At the SevenNet-0 (machine-learned potential) level, Hf2V3Co intermetallic [R-3m] shows a lowest optical phonon at the zone centre (negative if imaginary) of 50.80 cm⁻¹.